Calculated properties

Cu2GeO3 (Cc), C on O's site / the study of a defect (r2SCAN, against HSE06's band edges) / defect formation energy at mid-gap under the most favorable growth conditions 3.66 eV / mid-gap defect formation energy minimised over sites and allowed chemical potentials 3.66 eV
Rh3Se8 (R-3) / r2SCAN+rVV10 / bulk modulus K 90 GPa
hexagonal Sc-Fe-Sn compound ScFe<sub>6</sub>Sn<sub>6</sub> (No. 191), (11-20) slab / DFT-r2SCAN / specific surface energy 1.11 J/m²
rhombohedral ordered CdTe<sub>0.8</sub>S<sub>0.2</sub> (No. 160), (11-23) slab / DFT-r2SCAN / specific surface energy 0.32 J/m²
TbSbTe (P4/nmm) / r2SCAN+rVV10 / bulk modulus K 69 GPa
tetragonal strontium magnesium telluride (Sr<sub>3</sub>MgTe<sub>4</sub>) (No. 123) / r2SCAN+rVV10 / modulus of rigidity (G) 24 GPa / modulus of elasticity 59 GPa
tetragonal beryllium cadmium tin phosphide (BeCdSn<sub>2</sub>P<sub>4</sub>) (No. 82), (123) slab / DFT-r2SCAN (remark: may be polar) / specific surface energy 0.87 J/m²
orthorhombic BiTaO<sub>4</sub> / r2SCAN (on a learned potential's structures, which DFT didn't relax again where its forces were small, with any size correction from that potential's own relaxations) / interstitial Cu migration barrier along the lowest-energy path 0.675 eV
tetragonal Li-Mg-Al compound Li<sub>2</sub>MgAl<sub>5</sub> (No. 139), (100) slab / DFT-r2SCAN / work function 3.97 eV
orthorhombic cesium gadolinium magnesium telluride (CsGdMgTe<sub>3</sub>) (No. 63) / DFT-r2SCAN / average volume per atom 38.9 Å³/atom
1T-TiTe<sub>2</sub> / r2SCAN+rVV10 / E<sub>surf</sub> for the lowest-energy termination of the most easily formed face 0.19 J/m² / work function of the most stable termination of the lowest-energy surface 5.03 eV
orthorhombic Ti-Cr compound Ti<sub>5</sub>Cr (No. 65) / DFT-r2SCAN / bulk modulus K 105 GPa
rhombohedral BiAlO3 (R3c) / r2SCAN+rVV10 / theoretical density 8.58 g/cm^3 / cohesive energy 5.31 eV per atom; vs expt.: density 8.201 g/cm³ (perovskite, from unit-cell volume)
orthorhombic V<sub>3</sub>CAs (No. 63) / r2SCAN+rVV10 / net magnetic moment μ 0.00 μB per atom
PdGa (P213) / DFT (LDA) / net magnetic moment μ 0.00 μB per atom
AsS2 (P21), Si on As's site / the study of a defect (r2SCAN+rVV10, against HSE06's band edges) / defect formation energy at mid-gap under the most favorable growth conditions 1.60 eV
rhombohedral La-Ni compound LaNi<sub>3</sub> (No. 166) / DFT-r2SCAN (remark: the magnetic order is undecided) / net magnetic moment μ 0.07 μB per atom
orthorhombic niobium molybdenum boride (NbMo<sub>2</sub>B<sub>4</sub>) (No. 71) / DFT-r2SCAN / modulus of rigidity (G) 215 GPa / modulus of elasticity 526 GPa
tetragonal molybdenum boride (Mo<sub>5</sub>B<sub>3</sub>) (No. 140), P<sub>i</sub> / DFT-r2SCAN (remark: with one B atom pushed out of its site) / lattice volume expansion due to a single phosphorus interstitial 14.2 Å^3
MgHf2Ni9 (P4/mmm), interstitial H / DFT-r2SCAN / E<sub>b</sub> of one added H atom 0.36 eV / lattice volume expansion due to a single hydrogen interstitial 1.6 Å^3 / difference in total cell magnetic moment (with minus without one interstitial H atom) -0.69 μB
orthorhombic barium scandium oxide (Ba<sub>5</sub>Sc<sub>6</sub>O<sub>14</sub>) (No. 36), Ca<sub>Sc</sub> / the study of a defect (r2SCAN, against HSE06's band edges) / defect formation energy at mid-gap under the most favorable growth conditions 0.45 eV
orthorhombic strontium palladium hydride (Sr<sub>2</sub>Pd<sub>10</sub>H) (No. 35) / RPBE / H adsorption energy (RPBE) -0.35 eV / O adsorption energy (RPBE) 0.14 eV / difference in energy of adsorption (H minus O) at the GGA-RPBE level -0.49 eV
orthorhombic La-Ni-Cd compound La<sub>2</sub>Ni<sub>2</sub>Cd (No. 65) / r2SCAN+rVV10 / formation energy -0.33 eV per atom
orthorhombic barium aluminum germanide (Ba<sub>7</sub>Al<sub>4</sub>Ge<sub>9</sub>) (No. 42) / DFT-r2SCAN / theoretical density 4.91 g/cm^3 / energy relative to competing phases 2 meV atom⁻¹ / cohesive energy 3.80 eV per atom / density of states at the Fermi level 0.37 per eV per atom
sodalite-type Ca<sub>4</sub>Al<sub>6</sub>O<sub>13</sub>, (211) slab / DFT-r2SCAN / specific surface energy 1.46 J/m²
trigonal magnesium zinc oxide (Mg<sub>2</sub>ZnO<sub>3</sub>) (No. 164) / DFT-r2SCAN / energy separation to the next conduction band at the CBM 3.48 eV / minimum VB1–VB2 splitting over states near the VBM 0.00 eV / m<sub>h</sub>* along the lightest direction 2.14 mₑ / hole effective mass in the heaviest direction 5.63 mₑ / absolute VBM offset between spin channels 0.00 eV / energy separation to the next band at the valence band maximum 0.00 eV
monoclinic barium selenide (BaSe<sub>2</sub>) (No. 15) / DFT-HSE06 / calculated minimum direct energy gap 1.72 eV / calculated band gap in the presence of spin-orbit coupling 1.59 eV
triclinic CoGe<sub>15</sub>Te<sub>8</sub>Se<sub>8</sub> (No. 1) / DFT-r2SCAN / formation energy -0.08 eV per atom
trigonal Ta<sub>3</sub>SeI<sub>3</sub>Br<sub>4</sub> (No. 156) / DFT-r2SCAN / r2SCAN high-frequency relative permittivity 6.99
tetragonal Pu<sub>2</sub>O<sub>2</sub>Te (No. 139) / DFT-r2SCAN / theoretical density 10.58 g/cm^3 / energy relative to competing phases -72 meV atom⁻¹ / cohesive energy 5.81 eV per atom / density of states at the Fermi level 0.46 per eV per atom
hexagonal lanthanum magnesium aluminum sulfide (La<sub>3</sub>MgAlS<sub>7</sub>) (No. 173) / DFT-HSE06 / calculated minimum direct energy gap 3.64 eV / calculated band gap in the presence of spin-orbit coupling 3.31 eV
Sr2SmNbO6 (P21/c), pair: Sm Sr / a learned potential, in random cells that it relaxed and DFT didn't / MLIP ordering energy (MLIP-relaxed cells, no DFT relaxation) 44 meV atom⁻¹